Calculated properties

DFT-PBEsol gives the Sc4NS (010) surface in C2/m, No. 12 (slab thickness = 6.7 Å) a work function of 3.11 eV.
hybrid DFT (HSE06) predicts that neutral Sc on the Ag site (Sc_Ag) in Sc4Pt2PdAg in R-3m, No. 166 (calculated in a cell of 32 atoms) has a density of electronic states g(E) within roughly 0.4 eV on either side of the Fermi level of 0.569 states/eV per atom.
DFT (r2SCAN) predicts that a F-on-N substitution (F_N) in rock salt InN in Fm-3m, No. 225 (with 6.25% fluorine) has a unit cell dimension a of 4.712 Å, a mean distance between the dopant and its 6 nearest neighbours of 2.469 Å and a volumetric strain based on volume per atom of 3.255 %.
DFT (r2SCAN) gives the Y2Fe2CSn2 (010) surface in C2/m, No. 12 (slab thickness = 4.1 Å) a work function of 4.15 eV.